surface-hydroxylated m-HfO₂(-111) (2.3 OH_t and 2.3 OH_br per nm²), C atom (bonded to 3 H and C; one of 3 alike) of intact adsorbed tBuNH2, 0.76 nm⁻² coverage | HSE06 ΔSCF on r2SCAN+rVV10 geometries (remark: its lab check passed, but had no case like this) | binding energy E_b of the carbon 1s level with respect to the vacuum level of the surface without adsorbates (calibrated to one measured line): 290.20 eV